DFT results

Crystal, Space group, System, Method, Remark, Surface energy per unit area [J m-2]
HfPtAl, P-62m, "(10-10) surface, 12.3 Å film", vdW-DF2, doubtful: it includes the strain energy of another functional's geometry, 1.64
B27 FeB, -, "(001) surface, slab thickness = 7.9 Å", DFT-LDA, doubtful: it includes the strain energy of another functional's geometry, 3.89
CoPd2, No. 12, "(100) surface, slab thickness = 4.8 Å", DFT (PBEsol), -, 2.10
Li3LaAs2, No. 164, "(10-10) surface, slab thickness = 11.2 Å", DFT (PBEsol), -, 1.18
YIrGa, No. 62, "(001) surface, slab thickness = 11.5 Å", DFT-LDA, doubtful: it includes the strain energy of another functional's geometry, 1.90
VMo2, No. 139, "(001) surface, slab thickness = 13.8 Å", HSE06 hybrid DFT, doubtful: it includes the strain energy of another functional's geometry, 4.04
La5YAg4, No. 123, "(110) surface, slab thickness = 10.6 Å", optB88-vdW, doubtful: it includes the strain energy of another functional's geometry, 0.91
BaAuSbTe3, No. 11, "(010) surface, slab thickness = 4.4 Å", PET-MAD-S 1.6+D3(BJ) (machine-learned potential), -, 0.40
Nb2CN, No. 156, "(11-20) surface, slab thickness = 7.7 Å", r2SCAN meta-GGA, -, 2.73
HfSi2, No. 180, "(11-20) surface, slab thickness = 10.6 Å", DFT-LDA, doubtful: it includes the strain energy of another functional's geometry, 2.10
SrMg2AuGa, No. 107, "(100) surface, slab thickness = 4.4 Å", r2SCAN+SOC, -, 0.85
FeCoHfSi2, No. 119, "(100) surface, slab thickness = 3.8 Å", HISS, doubtful: it includes the strain energy of another functional's geometry, 1.70
Ba3Ni2O6, No. 139, "(101) surface, slab thickness = 3.8 Å", DFT (PBEsol), -, 0.71
Pt2CuAl, No. 139, "(100) surface, slab thickness = 4.0 Å", optB88-vdW, doubtful: it includes the strain energy of another functional's geometry, 1.86
HgZnSeTe, Pmn21, "(010) surface, 8.7 Å film", r2SCAN meta-GGA, -, 0.15
Sc2N, P63mc, "(11-20) surface, 6.4 Å film", HSE06 hybrid DFT, doubtful: it includes the strain energy of another functional's geometry, 1.69
CrCo, Pmma, "(001) surface, 8.6 Å film", r2SCAN meta-GGA, -, 3.18
Pd5Zn4Al, P4/mmm, "(101) surface, 9.0 Å film", r2SCAN+SOC, doubtful: it includes the strain energy of another functional's geometry, 1.69
Zr3Ti2N5, No. 71, "(010) surface, slab thickness = 8.9 Å", HSE12s, doubtful: it includes the strain energy of another functional's geometry, 1.52
TaRh2, No. 141, "(101) surface, slab thickness = 7.6 Å", HSE06 hybrid DFT, doubtful: it includes the strain energy of another functional's geometry, 2.90
MgBeZnTe3, No. 156, "(11-20) surface, slab thickness = 10.6 Å", MACE-MPA-0 (machine-learned potential), -, 0.19
CrNi5Zn4, No. 123, "(110) surface, slab thickness = 3.6 Å", HSE06 hybrid DFT, doubtful: it includes the strain energy of another functional's geometry, 1.77
TaPt2, Pnma, "(001) surface, 4.3 Å film", EAM (force field), -, 2.33
RuIr5, No. 65, "(100) surface, slab thickness = 7.6 Å", HSE06 hybrid DFT, doubtful: it includes the strain energy of another functional's geometry, 3.52